According to r2SCAN+rVV10, CdBiSb (P1, no. 1) has a density of 8.49 g/cm³, a cohesive energy of 2.16 eV/atom and a states at Fermi level of 0.37 per eV per atom.
At the r²SCAN level, a (110)-oriented Ba4Cu2Sc2O9 surface (Fmmm, no. 69) shows a surface energy of 1.01 J/m².
According to G0W0@r2SCAN, LiNiSbO4 (Imma, no. 74) (start: r²SCAN) has a band gap by G0W0 from r2SCAN of 3.33 eV, a least direct gap within one spin by G0W0 from r2SCAN of 3.33 eV, a splitting of the conduction edge between the spins by G0W0 from r2SCAN of 0.00 eV and a splitting of the valence edge between the spins by G0W0 from r2SCAN of 0.00 eV.
At the r²SCAN level, a neutral vacant oxygen site (Va_O) in BiMgO3 (R3, no. 146) (O-rich) shows a formation energy of 1.80 eV.